Computed values

breakup of surface-bound Mo(C6H6) into surface-bound Mo and C6H6 fragments on (321)-oriented molybdenum predosed with oxygen to a surface density of 16.2 atoms/nm², 1.11 nm² surface supercell by harmonic transition-state theory on RPBE//rev-vdW-DF2 (remark: the surface itself rearranges; the layer rearranges into a higher form than its reference, and a lower one may exist; a lower path may have been missed; only an estimate, as no saddle converged) -> log₁₀(k_−1/s⁻¹), reverse step, per site with θ = 1 for each reacting adsorbate, T = 300 °C 13.1
the reaction Rh(cyclo[CCH2CH2CHCHCH2CH2CH])(EtCp)* → Rh(EtCp)* + cyclo[CCH2CH2CHCHCH2CH2CH]* on Rh(100) by harmonic transition-state theory on rev-vdW-DF2 (remark: this method missed its lab check on barriers; a much lower path may exist; DFT didn't follow the whole path; the saddle is mainly another motion than the bond's breaking) -> log₁₀(k_−1/s⁻¹), reverse step, per site with θ = 1 for each reacting adsorbate, T = 300 °C -3.1
the reaction Ru(chd)* + O* → Ru(cyclo[CH2CHCHCHCHCH])* + OH* on Ru(10-15), chd: 1,3-cyclohexadiene by harmonic transition-state theory on rev-vdW-DF2 (remark: this method missed its lab check on barriers; an adsorbate's ring lies on the surface, and has nearly left its metal; the barrier may be far too high, as the path may not begin at the reactant's lowest pose) -> log₁₀(k_−1/s⁻¹), reverse step, per site with θ = 1 for each reacting adsorbate, T = 300 °C 1.5
elementary step Si3H8* → SiH3SiH2* + SiH3* over Ni/Si-terminated NiSi(111) at an iPr-dad precoverage of 0.6 per nm², 1.54 nm² cell, iPr-dad: 1,4-diisopropyl-1,4-diazabutadiene by harmonic transition-state theory on r2SCAN+rVV10//rev-vdW-DF2 (remark: the same calculation in rev-vdW-DF2 missed its lab check on clean surfaces' barriers; a lower path, on which other bonds change too, may exist) -> log₁₀(k_−1/s⁻¹), reverse step, per site with θ = 1 for each reacting adsorbate, T = 300 °C -5.5, log10 of the reactive sticking coefficient at 300 °C, neglecting site blocking by the layer -2.5
the reaction CH3CH2OH* → CH3CHOH* + H* on Ir(111) precovered with 2.9 CH2CHCH2 per nm², 1.03 nm² cell by harmonic transition-state theory on RPBE//rev-vdW-DF2 -> log₁₀(k_−1/s⁻¹), reverse step, per site with θ = 1 for each reacting adsorbate, T = 300 °C 6.6
the reaction SiH3CH3* → CH3* + SiH3* on Si-terminated tetragonal MoSi2(112) precovered with 3.6 (Cp) per nm², 1.65 nm² cell by harmonic transition-state theory on optB88-vdW//rev-vdW-DF2 (remark: the same calculation in rev-vdW-DF2 missed its lab check on clean surfaces' barriers; the layer rearranges into a higher form than its reference, and a lower one may exist; the barrier may be too high, as the path starts above the reactants' lowest state; the search may have missed a lower arrangement of the layer) -> log₁₀(k_−1/s⁻¹), reverse step, per site with θ = 1 for each reacting adsorbate, T = 300 °C -8.8